{"formula": "bare (-111) surface of monoclinic HfO2", "case": "surface O atom (bonded to 2 Hf, and to Zr of the adsorbate; level with the adsorbate-free surface's top heavy atom) beside intact adsorbed ZrCl4, coverage 0.76 × 10¹⁴ cm⁻²", "xc": "r2SCAN+rVV10", "remark": "partly dissociated, with a bond stretched by over 18%", "minimum bond distance r_min(O–Hf) [Å]": 2.16, "longest O–Hf bond [Å]": 2.21, "interatomic distance of the O-Zr bond (substrate to adsorbate) [Å]": 1.99}
{"formula": "clean (111)-oriented CoSi2 surface terminating in a silicon–cobalt–silicon triple layer", "case": "etch step CCl4(g) → CCl3 (near the surface, with no covalent bond to it) + Cl (on 1 Co and 1 Si) (CCl4 breaking its C-Cl bond), cell area 1.10 nm²", "xc": "rev-vdW-DF2//r2SCAN+rVV10", "remark": "not checked against measurements; the path was followed in a higher electronic state", "energy of reaction, separated reactants to product [eV]": -0.63}
{"formula": "bimolecular gas-phase exchange TaCl5 + AlI3 → TaCl4I + AlClI2", "xc": "collision-limit rate theory on ωB97M-V//ωB97X-D3(BJ)", "remark": "not checked against measurements; no saddle was found, and the real rate may be far lower", "log₁₀ of an upper limit to the reaction efficiency per collision at 100 °C in the high-pressure limit": -0.2, "log₁₀ of an upper limit to the reaction efficiency per collision at 200 °C in the high-pressure limit": -0.1, "log₁₀ of an upper limit to the reaction efficiency per collision at 300 °C in the high-pressure limit": -0.1, "log₁₀ of an upper limit to the reaction efficiency per collision at 400 °C in the high-pressure limit": -0.1}
{"formula": "iPrOH adsorbed on bare Cu2O(111)", "case": "coverage 0.81 per nm², intact", "xc": "r2SCAN+rVV10", "sum of the net atomic Bader charges over the adsorbate [e]": 0.06, "adsorption-induced vacuum level shift [eV]": -0.79}
{"formula": "interstitial Fe inside the layer in free-standing monolayer 2H-MoTe2", "xc": "HSE06 hybrid DFT", "remark": "such sites, shapes and spins missed their lab check", "spin magnetic moment per supercell, charge state +2 [Bohr magnetons]": 2, "nearest-neighbor distance of the Fe atom (to Mo) in the +2 charge state [Å]": 2.40, "Bader (QTAIM) charge of the Fe atom, q = +2 [e]": 0.26, "spin magnetic moment per supercell, charge state +1 [Bohr magnetons]": 3, "nearest-neighbor distance of the Fe atom (to Mo) in the +1 charge state [Å]": 2.37, "Bader (QTAIM) charge of the Fe atom, q = +1 [e]": 0.25}
{"formula": "gaseous [(GaBr3)2]⁺", "case": "doublet, cation of: gallium tribromide dimer", "xc": "ωB97X-D3(BJ)", "Ga–Ga interatomic distance [Å]": 3.100, "shortest Ga–Br interatomic distance [Å]": 2.216}
{"formula": "a-HfO2-coated a-Al2O3", "case": "Hf atom (bonded to 6 O at 1.99 to 2.61 Å; 3.7 Å from the defect's centre; 0.6 Å into the amorphous HfO2 from the interface) at an O vacancy (charge +1; spin moment 1 μB; 4.1 Å into the amorphous HfO2 from the interface) in a stack", "xc": "r2SCAN ΔSCF on HSE06 geometries", "remark": "atoms' shifts narrowly missed their lab check; one small model of the interface; the mean of any spin-split line; includes a wider rearrangement of the stack; includes a move of the unpaired electrons, which photoemission may not show; the frozen core made Hf's shifts 21% too large in test molecules", "Hf 4f core-level shift (CLS) referenced to the same atom in the defect-free cell [eV]": -0.65}
{"formula": "reaction InHBr(g) + e⁻ → InBr(g) + H⁻(g)", "xc": "ωB97M-V//ωB97X-D3(BJ)", "remark": "not checked against measurements", "thermodynamic energy threshold E_thr at 0 K [eV]": 0.08}
{"formula": "SiMe3F adsorbed on bare Ge(100), with buckled dimers (p(2×2))", "case": "not dissociated, surface concentration 0.78E14 cm-2", "xc": "r2SCAN+rVV10", "substrate deformation energy E_def,sub [eV]": 0.02, "E(adsorbate in adsorbed geometry) − E(relaxed free adsorbate) [eV]": 0.04, "E_int between the deformed adsorbate and surface [eV]": -0.63, "non-local van der Waals contribution to the adsorption energy [eV]": -0.31}
{"formula": "an adlayer of CH on Mo/N-terminated β-Mo2N(001)", "case": "1.08 nm² cell", "xc": "rev-vdW-DF2", "remark": "the surface itself rearranges; lies above a mixture of thinner and denser layers in rev-vdW-DF2", "work function at an adsorbate density of 9.3 nm⁻² [eV]": 3.89, "average Bader charge per adsorbate at a coverage of 9.3 nm⁻² [e]": -0.65}
{"formula": "isolated Mo adatom on Co(0001) whose top layer contains Ti at a fraction of 1/4", "xc": "RPBE", "remark": "the same calculation in r2SCAN+rVV10 missed its lab check on metal adatoms; the added element's arrangement is assumed", "adsorption energy referenced to the isolated gas-phase atom (negative if bound) [eV]": -4.290}
{"formula": "gas-phase dissociative ionization e⁻ + Ru(CO)3(thf) → Ru(CO)2(thf) + CO⁺ + 2 e⁻", "case": "thf: tetrahydrofuran", "xc": "B2GP-PLYP-D3(BJ)//ωB97X-D3(BJ)", "remark": "not checked against measurements", "thermodynamic energy threshold E_thr at 0 K [eV]": 15.67}
{"formula": "bare Mo(110)", "case": "HfCl4 adsorbed on a full inhibitor layer of (dimethylamino)trimethylsilane (bound by SiMe3(NMe2) → SiC5H14N* + ½ H2; 2.0 per nm²), 1.54 nm² cell, gas at 10 Pa", "xc": "transition-state theory on optB88-vdW//r2SCAN+rVV10", "remark": "not checked against measurements; it binds more strongly between the inhibitors; with estimated vibrations", "log10 θeq of the intact molecule at 250 °C, neglecting reactions": -8.1}
{"formula": "the reaction Ni(Me-amd)* + H* → Ni* + HMe-amd* on Ni(111)", "case": "HMe-amd: N,N'-dimethylacetamidine, Me-amd: N,N'-dimethylacetamidinate", "xc": "harmonic transition-state theory on rev-vdW-DF2", "remark": "this method missed its lab check on barriers", "log10(kf/s⁻¹) at 200 °C, per site at unit coverages": 1.4, "log10(kf/s⁻¹) at 300 °C, per site at unit coverages": 3.6, "log10(kf/s⁻¹) at 400 °C, per site at unit coverages": 5.2, "log10(k_rev/s⁻¹) at 300 °C, per site at unit coverages": 9.5}
{"formula": "wet-etch step in which aqueous F⁻ breaks the Si-Ge bond of the SiGe cluster model SiH(GeH3)2-GeH3", "case": "extra explicit waters: 3, etchant: 1 M, mechanism: associative", "xc": "r2SCAN-D4/SMD//B3LYP-D4", "remark": "this method missed its lab check; no saddle was found, so a constrained structure stands in for it", "Gibbs free energy of TS2 (Si–Ge bond cleavage) relative to the separated reactants at 25 °C [kJ mol⁻¹]": 85.4}
{"formula": "reaction of H2O2 with GaF2(H2O)–OGa(OH)2(H2O) (model compound for Ga2O3) in water that cleaves the Ga–O linkage but not the reagent's O–O bond", "case": "1 M etchant, 3 more waters treated explicitly, bond from the metal to the incoming group forms first", "xc": "ωB97M-V/C-PCM//B3LYP-D4", "remark": "this method missed its lab check; the change with temperature is unreliable; the metal has fewer neighbors than in many solids, so may react far more easily than its film; the metal may hold too few waters; ωB97M-V's barriers on metals are below measured ones; forms with a further bridge, which can be much lower, were left out", "lg(k/s⁻¹) per bond from Eyring theory at 80 °C and c(etchant) = 1 mol/L": 4.6}